Q: What does G0W0 from r2SCAN (with r2SCAN's spin-orbit coupling added) give for ordered Hf<sub>0.25</sub>Zr<sub>0.75</sub>SnO<sub>3</sub> (space group Pc)?
A: The calculated E<sub>g</sub>^dir (G0W0+SOC) is 2.28 eV and the calculated G0W0+SOC direct–fundamental gap difference is 0.03 eV.

Q: What does G0W0 from r2SCAN (with r2SCAN's spin-orbit coupling added) give for cadmium aluminate (space group Pnma)?
A: The calculated E<sub>g</sub>^dir (G0W0+SOC) is 5.24 eV and the calculated G0W0+SOC direct–fundamental gap difference is 0.02 eV.

Q: What does G0W0 from r2SCAN (with r2SCAN's spin-orbit coupling added) give for BeCsSiH<sub>5</sub> (space group Pnnm)?
A: The calculated E<sub>g</sub>^dir (G0W0+SOC) is 6.04 eV and the calculated G0W0+SOC direct–fundamental gap difference is 0.00 eV.

Task: estimate the G0W0 from r2SCAN (with r2SCAN's spin-orbit coupling added) result for ordered GaSe<sub>0.5</sub>S<sub>0.5</sub> (space group P-3m1).
Answer: calculated E<sub>g</sub>^dir (G0W0+SOC) 2.59 eV and calculated G0W0+SOC direct–fundamental gap difference 0.03 eV

Q: What does G0W0 from r2SCAN (with r2SCAN's spin-orbit coupling added) give for AlInCdGeN<sub>4</sub> (space group Pc)?
A: The calculated E<sub>g</sub>^dir (G0W0+SOC) is 2.79 eV and the calculated G0W0+SOC direct–fundamental gap difference is 0.08 eV.

Q: What does G0W0 from r2SCAN (with r2SCAN's spin-orbit coupling added) give for tetraarsenic hexoxide (space group I-43m)?
A: The calculated E<sub>g</sub>^dir (G0W0+SOC) is 5.83 eV and the calculated G0W0+SOC direct–fundamental gap difference is 0.00 eV.

Q: What does G0W0 from r2SCAN (with r2SCAN's spin-orbit coupling added) give for CaLu2ZrTe6 (space group C2/m)?
A: The calculated E<sub>g</sub>^dir (G0W0+SOC) is 1.73 eV and the calculated G0W0+SOC direct–fundamental gap difference is 0.56 eV.

Task: estimate the G0W0 from r2SCAN (with r2SCAN's spin-orbit coupling added) result for SbO(SO4)F (space group P21/c).
Answer: calculated E<sub>g</sub>^dir (G0W0+SOC) 4.85 eV and calculated G0W0+SOC direct–fundamental gap difference 0.01 eV

Task: estimate the G0W0 from r2SCAN (with r2SCAN's spin-orbit coupling added) result for CsMgBi (space group Pnma).
Answer: calculated E<sub>g</sub>^dir (G0W0+SOC) 0.43 eV and calculated G0W0+SOC direct–fundamental gap difference 0.00 eV

Q: What does G0W0 from r2SCAN (with r2SCAN's spin-orbit coupling added) give for 2H-tungsten diselenide?
A: The calculated E<sub>g</sub>^dir (G0W0+SOC) is 1.71 eV and the calculated G0W0+SOC direct–fundamental gap difference is 0.32 eV.

Q: What does G0W0 from r2SCAN (with r2SCAN's spin-orbit coupling added) give for Y2Se3 (space group Immm)?
A: The calculated E<sub>g</sub>^dir (G0W0+SOC) is 3.07 eV and the calculated G0W0+SOC direct–fundamental gap difference is 0.55 eV.

Task: estimate the G0W0 from r2SCAN (with r2SCAN's spin-orbit coupling added) result for AsSe<sub>2</sub> (space group C2).
Answer: calculated E<sub>g</sub>^dir (G0W0+SOC) 1.95 eV and calculated G0W0+SOC direct–fundamental gap difference 0.10 eV

Q: What does G0W0 from r2SCAN (with r2SCAN's spin-orbit coupling added) give for ordered ZnBe<sub>4</sub>Se<sub>3.5</sub>S<sub>1.5</sub> (space group P1)?
A: The calculated E<sub>g</sub>^dir (G0W0+SOC) is 4.99 eV and the calculated G0W0+SOC direct–fundamental gap difference is 0.21 eV.

Q: What does G0W0 from r2SCAN (with r2SCAN's spin-orbit coupling added) give for Cd2GeSiP4 (space group I-4)?
A: The calculated E<sub>g</sub>^dir (G0W0+SOC) is 2.20 eV and the calculated G0W0+SOC direct–fundamental gap difference is 0.05 eV.